{"compound": "Mn3Fe2Ge3", "space_group": "Fmmm", "method": "PBEsol", "magnetic moment [μB/atom]": 0.40}